According to r2SCAN, BaPd₂As₂ (C2/m) (at 3 GPa) (remark: doubtful: a label or description may not fit the structure that was computed) has a cell length a of 6.328 Å, a b lattice parameter of 6.323 Å and a unit-cell parameter c of 10.74 Å.
According to PBEsol, MoPdSi (Pnma) has a formation energy per atom of -0.45 eV per atom.
According to r2SCAN+D3(BJ), VSSe (Cm) has a magnetic moment of 0.33 μB/atom.
At the SevenNet-l3i5 (machine-learned potential) level, Ge₆TeSe₃S₂ (P1) (under biaxial strain of -1% in the (001) plane) shows an elastic strain energy of 0.849 meV/atom and an avg. in-plane stress (+ = tension) of -0.566 GPa.
According to r2SCAN, Zr₄In₂AlGa (Cmmm) (under biaxial strain of +2% in the (001) plane) has a cell length a of 6.294 Å, a b lattice parameter of 8.776 Å, a unit-cell parameter c of 12.21 Å, a density of 6.806 g/cc, a mean NN distance of 3.044 Å and a shortest Zr–neighbor distance in the first coordination shell of 3.042 Å.
At the r2SCAN level, Ti3Ru4Ni2Al3 (P-3m1) (P-3m1 order with 67% unlike pairs) shows a mean density of states in a window of roughly ±0.4 eV centred on EF of 0.470 states/eV per atom.
At the SCAN0 level, Mg₃Nb₂O₈ (C2/m) shows a calculated minimum vertical band gap of 7.290 eV.
According to PBEsol, Au₂SbSe (R-3m) has a formation energy per atom of -0.03 eV per atom.